low-cristobalite SiO2 (101) facet terminated by single silanols at 4.9/nm², C atom (in C6H15HfO3; bonded to 3 H and C; one of 4 alike) of the adsorbed product of the step O-Hf(OiPr)3* + H2O → O-Hf(OH)(OiPr)2* + iPrOH (earlier: Hf(OiPr)4 monomer binds at O-H and loses OiPr as iPrOH), adsorption density 0.61 nm⁻²; r2SCAN on r2SCAN+rVV10 geometries (remark: the product may have lower forms); ground-state q_Bader(C) 0.02 e; Bader charge on core-ionised C, counting the hole's positive charge -1.10 e; Bader electron gain ΔN of the adsorbate in response to core ionization (overestimates the transferred charge) 0.07; CLS_max − CLS_min for C 1s over like atoms (initial state) 0.51 eV